{"compound": "zinc-blende ZnS(110), with one H2S for each top Zn, a third of them split into SH and H", "system": "band of the wag of SH2 bonded to Zn (mixed with the rock of SH2 bonded to Zn; the 2nd highest in wavenumber of 3 such; one mode per cell) at the reacting site after the step S-H* + MoO2Cl2 → S-MoO2Cl* + HCl, 1.2 nm² cell", "method": "GGA-PBEsol", "remark": "the product may have lower forms", "wave number (harmonic) [cm^-1]": 620}
{"compound": "alpha-quartz SiO2", "space_group": "P3221", "system": "N-Hf pair (NO–HfSi), charge +1, spin 1, about C1 symmetry, nucleus: O with 1 Si at 1.62 Å and 1 Hf at 1.91 Å, 2.73 Å from the atom with the most spin", "method": "HSE06", "¹⁷O A_iso [MHz]": -6.16, "uniaxial hyperfine constant b of the oxygen-17 nucleus (A∥ = a + 2b) [MHz]": -3.36, "¹⁷O quadrupole coupling constant [MHz]": -2.61, "quadrupole asymmetry parameter": 0.26, "net spin within the atom's Voronoi cell [electrons]": 0.038, "integrated s spin density inside the atomic PAW sphere [electrons]": 0.002}